Simulation summary

According to DFT (LDA), bismuth selenochloride [P2$_1$/m] has a calculated E$_g$ (direct) of 1.312 eV.